{"compound": "the reaction PH3* → PH2* + H* on Mo(110)", "method": "r²SCAN+rVV10//rev-vdW-DF2", "remark": "the same calculation in rev-vdW-DF2 missed its lab check; no saddle, as the path falls straight to the products; a reactant or product has no intact minimum; further bonds break past the saddle", "energy of the proposed path's top relative to the gas-phase reactant [eV]": -1.91}
{"compound": "reaction Zn(Me-amd)(C2H5)* → Zn(Me-amd)* + C2H5* on Ru(0001)", "system": "Me-amd: N,N'-dimethylacetamidinate", "method": "r²SCAN+rVV10//rev-vdW-DF2", "remark": "the same calculation in rev-vdW-DF2 missed its lab check; no saddle, as the path falls straight to the products; a reactant or product has no intact minimum", "energy of the proposed path's top relative to the gas-phase reactant [eV]": -3.43}
{"compound": "dissociation of adsorbed SiH2F2 into adsorbed SiHF2 and H on Rh(211)", "method": "optB88-vdW//rev-vdW-DF2", "remark": "the same calculation in rev-vdW-DF2 missed its lab check; it probably has a faster way to split; no saddle, as the path falls straight to the products; a reactant or product has no intact minimum; further bonds break past the saddle", "energy of the proposed path's top relative to the gas-phase reactant [eV]": -2.32}
{"compound": "IrH(CO)4* → IrH(CO)3* + CO* on Ir(111)", "method": "optB88-vdW//rev-vdW-DF2", "remark": "the same calculation in rev-vdW-DF2 missed its lab check; it probably has a faster way to split; no saddle, as the path falls straight to the products; a reactant or product has no intact minimum", "energy of the proposed path's top relative to the gas-phase reactant [eV]": -3.16}
{"compound": "formation of Al(C2H5)2* and C2H5* from Al(C2H5)3* on the Al-terminated (100) face of RuAl precoated with aluminum at 14.9 at./nm²", "system": "in-plane cell area 1.07 nm²", "method": "RPBE//rev-vdW-DF2", "remark": "the layer is metastable; no saddle, as the path falls straight to the products; the top lies below the separated reactants or products", "energy of the proposed path's top relative to the gas-phase reactant [eV]": -0.14}